rhombohedral Bi2Sr3Te2S4 (space group R-3m) by r2SCAN shifted to the HSE06 gap+SOC → ordinary refractive index at 589 nm 3.55, refractive index for 589 nm light polarised parallel to the c-axis 3.56
orthorhombic GaLa2Si3 (space group Imm2) by r²SCAN (remark: metallic, and in good metals electrons carry most of the heat) → B/G 1.66, longitudinal wave speed c_L 5.17 km/s, transverse acoustic velocity 2.99 km/s, average sound velocity 3.32 km/s, θ_Debye 352 K, minimum lattice thermal conductivity 0.79 W/mK
monoclinic CaScO5As (space group C2/c) by r²SCAN (remark: elastically unstable) → density ρ 3.83 g cm⁻³
epsilon-VO5P (space group Cc) by r²SCAN → stiffness matrix element C11 229 GPa, stiffness matrix element C12 60.4 GPa, stiffness matrix element C13 58.7 GPa, stiffness matrix element C22 80.5 GPa, stiffness matrix element C23 10.3 GPa, stiffness matrix element C33 94.4 GPa